Simulation summary

We ran PBEsol on ScAlO3 (C2/m) (keeping the ScGaO3 lattice) and found that its effective mass of electrons is 1.39 m_0.
When BaSrZrTiO6 (F-43m) (+1% biaxial strain in the (001) plane) is calculated with B3LYP, the theoretical E_gap is 4.1 eV.
When Ba2FeMoSe6 (I4/m) is calculated with PBEsol (remark: doubtful), the volume per atom is 24 Å3/atom.
When SnSi5C6 (Cm) is calculated with PBE, the reciprocal of the direction-averaged inverse hole effective mass is 0.490 m_0, the GH is 161.0 GPa, the modulus of elasticity (Hill average) is 378.4 GPa, the ν (Hill average) is 0.175 and the estimated Vickers hardness (empirical correlation) is 24.31 GPa.
When MgCdHgS3 (P3m1) is calculated with PBEsol, the ρ_calc is 4.950 g/cm3, the ⟨dNN⟩ is 2.490 angstrom, the a-axis length is 4.103 angstrom, the c lattice constant is 9.973 angstrom and the mean distance d_avg of the 4 nearest atoms from the S site is 2.507 angstrom.
We ran r²SCAN+D3(BJ) on B6N5P (P-6m2) and found that its volume per atom is 10 Å3/atom.
When ZrHfO4 (P4/mmm) (keeping the ZrTiO4 lattice) is calculated with PBE, the ⟨dNN⟩ is 2.156 angstrom and the mean distance d_avg of the 8 nearest atoms from the Hf site is 2.155 angstrom.
We ran optB86b-vdW on Li6PAs (P-6m2) and found that its reciprocal of the direction-averaged inverse hole effective mass is 0.541 m_0.
When Zn5SeTe4 (I-4) is calculated with HSE06@PBE, the theoretical minimum direct band gap is 2.157 eV.
When Zr3N4 (I-43d) is calculated with PBE (remark: without LO-TO splitting), the highest Γ-point phonon frequency is 749 1/cm.
When CsCl-type RuSi (uniaxial strain ε = -1% along [110]) is calculated with PBE, the ρ_calc is 8.493 g/cm3, the ⟨dNN⟩ is 2.527 angstrom, the d_min(Si–first shell) is 2.527 angstrom, the longest Si–X distance (X = first-shell neighbor) is 2.555 angstrom and the average transverse strain is 0.382 %. In experiments on unstrained RuSi (β, B2, Pm-3m), the density is 8.5 g/cm³.
When GaAlSb2 (P3m1) is calculated with PBEsol, the volume per atom is 29 Å3/atom.
We ran LAK on Ni3Fe5 (Cmm2) (pressure: 12 GPa) and found that its theoretical E_gap is 0.0 eV.
We ran HSEsol on La2ScAlO6 (R-3) (-0.8% biaxial strain in the (0001) plane) and found that its theoretical E_gap is 6.1 eV.
When GeSi11 (C222) is calculated with PET-OMat-S (machine-learned potential) (remark: without LO-TO splitting), the highest Γ-point phonon frequency is 316 1/cm.
When a sheet of CdI2 (ε_biax = +4% in plane) is calculated with r²SCAN, the E_strain is 18.27 meV/atom and the mean in-plane 2D stress (positive = tensile) is 1.264 N/m.
We ran rev-vdW-DF2 on a sheet of GeSb2Se4 (+2% biaxial strain in its plane) (remark: doubtful) and found that its work function is 5.9 eV.
When GaAlBi2 (P3m1) (uniaxial strain ε = -2.4% along [0001]) is calculated with rSCAN (remark: doubtful: the k-mesh, or the interpolation on it, may be too coarse), the DOS near EF (about ±0.2 eV) is 0.029 states/eV per atom.
When ScY2InO6 (R3) is calculated with BLYP, the theoretical E_gap is 3.8 eV.
When RuPt (P4/mmm) (-1.6% equibiaxial strain in (001)) is calculated with PBEsol, the volume per atom is 14 Å3/atom.
We ran revPBE on HfRuMoN3 (I4mm) (pressure: 16 GPa) and found that its DOS near EF (about ±0.2 eV) is 0.639 states/eV per atom.
We ran PBE+U on FeGaAlO4 (Imma) and found that its volume per atom is 10 Å3/atom.
We ran mBJ on PbGeSSe (R3m) and found that its reciprocal of the direction-averaged inverse hole effective mass is 0.121 m_0.
We ran r²SCAN on Au2BiGaO4 (P-3m1) and found that its reciprocal of the direction-averaged inverse hole effective mass is 0.511 m_0.